Simulation summary

CNCO adsorbed on the Ru(10-15) surface by RPBE//rev-vdW-DF2 (remark: the same calculation in rev-vdW-DF2 missed its lab check) -> E_form using CH4, NH3, H2O and H2 gases as references 4.07 eV
CHC adsorbed on Rh(111) precovered with 6.0 CH3C per nm², 1.01 nm² cell by r2SCAN+rVV10//rev-vdW-DF2 (remark: the same calculation in rev-vdW-DF2 missed its lab check on clean surfaces; the slab's lower magnetic state isn't used) -> E_f (vs. CH4(g), H2(g)) 3.05 eV, ΔΔE_ads vs. clean surface (positive = weaker binding) 0.48 eV
SiN(C(CH3)(NCH(CH3)2))(CH(CH3)2)(ad) on the (111) face of NiSi ending in a mixed Ni–Si layer by r2SCAN+rVV10//rev-vdW-DF2 (remark: the same calculation in rev-vdW-DF2 missed its lab check) -> E_form using CH4, NH3, SiH4 and H2 gases as references 4.76 eV
Pt(CH3)3Cp adsorbed on Si-terminated PtSi(011) (axes b < a < c) by rev-vdW-DF2 (remark: this method missed its lab check) -> formation energy (against Pt(CH3)3Cp(g)) -0.83 eV, formation energy referenced to solid Pt and gas-phase CH4 and H2 8.51 eV
amorphous indium gallium zinc oxide (In:Ga:Zn = 5:1:6 in atomic ratio) with interstitial fluorine, at a site where it rests at charge -1 as a fluoride ion, with F bonded to Ga at 2.02 Å, In at 2.32 Å, Zn at 2.46 Å, Fermi level at the conduction band minimum, against ½F2 by HSE06 (relaxed in HSE06) (remark: a learned potential made the glass; not checked against measurements; one site in one model; includes a lasting rearrangement of the glass) -> defect formation energy E^f[X^q] for q = -1 -3.13 eV
O* on Si-precovered, Co/Si-terminated CoSi(100) (15.4 Si*/nm²), supercell area of 1.17 nm² by RPBE//rev-vdW-DF2 (remark: the same calculation in rev-vdW-DF2 missed its lab check on clean surfaces) -> E_f (vs. H2O(g), H2(g)) -1.09 eV, ΔΔE_ads vs. clean surface (positive = weaker binding) -1.05 eV
adsorbed SiBr on Si-terminated TaSi2(10-12) by rev-vdW-DF2 (remark: this method missed its lab check) -> energy of formation from SiH4(g), HBr(g) and H2(g) -1.65 eV
CHOH adsorbate on the Mo(110) slab with a pre-existing adlayer of 2.3 Cp rings/nm², supercell area of 1.75 nm² by rev-vdW-DF2 (remark: this method missed its lab check on clean surfaces) -> energy of formation from CH4(g), H2O(g) and H2(g) 0.94 eV
F_i in a-In2O3, at a site where it rests at charge -1 as a fluoride ion, with F bonded to In at 2.24 Å, In at 2.40 Å, In at 2.41 Å, In at 2.58 Å, Fermi level at the conduction band minimum, against ½F2 by HSE06 (remark: a learned potential made the glass; not checked against measurements; one site in one model) -> defect formation energy E^f[X^q] for q = -1 -3.30 eV
nitrogen vacancy near the Si4O5N2/Si(001) interface, a-Si4O5N2, 0.4 Å from interface 1, 3-Si-bonded site, E_F at Si VBM, chemical potential from the N2 molecule by HSE06 (remark: one site in one model; not checked against measurements) -> E^f (q = 0) 3.90 eV, E^f (q = -1) 5.18 eV
amorphous indium gallium zinc oxide (In:Ga:Zn = 1:1:4 in atomic ratio) with interstitial fluorine, fluoride site in the -1 state, F–cation distances 1.92 Å (Zn) and 2.11 Å (In), E_F at the CB edge, ref. ½F2 by HSE06 (remark: a learned potential made the glass; not checked against measurements; one site in one model) -> defect formation energy E^f[X^q] for q = -1 -2.96 eV
OH* on Al/Sc-terminated Al3Sc(111) by r2SCAN+rVV10//rev-vdW-DF2 (remark: the same calculation in rev-vdW-DF2 missed its lab check) -> E_f (vs. H2O(g), H2(g)) -1.62 eV
H/MoSi2(112) (tetragonal, Si termination, F precoverage 9.7 nm⁻²), supercell area of 1.24 nm² by RPBE//rev-vdW-DF2 (remark: the same calculation in rev-vdW-DF2 missed its lab check on clean surfaces; the surface itself rearranges; may include a further rebuilding of the surface) -> formation energy E_f with respect to gaseous H2 -0.15 eV, ΔΔE_ads vs. clean surface (positive = weaker binding) 0.32 eV
near-interfacial V_O in an amorphous HfO2/In3GaZn2O8 bilayer, both layers amorphous, z = 2.0 Å into a-HfO2 (z = 0 at interface 1), bonding neighbors: 2 Hf, 1 Zn, E_F = 0 at the a-In3GaZn2O8 VBM, O2 molecules as chemical potential reference by HSE06 (remark: one site in one model; a lower structure may be missing; not checked against measurements) -> E^f (q = +2) -0.56 eV
F on O's site in amorphous In-Ga-Zn oxide (In:Ga:Zn = 2:3:1), mean over sites, Fermi level at the conduction band minimum, against ½F2 and ½O2 by HSE06 (relaxed in HSE06) (remark: a learned potential made the glass; not checked against measurements; some of its traps are shallow in r2SCAN, and may ionise in a larger cell) -> defect formation energy E^f[X^q] for q = -1 0.61 eV
nitrogen substituting for oxygen in amorphous InGaZnO4 generated with a cooling rate of 270 K/ps, parent site O, CN = 3: Zn 1.93 Å, In 2.06 Å, In 2.13 Å, Fermi level: CBM, references: ½N2, ½O2 by DD-PBE0 (remark: a learned potential made the glass; not checked against measurements, and a related check on crystals missed; one site in one model; includes a lasting rearrangement of the glass) -> defect formation energy E^f[X^q] for q = +1 6.03 eV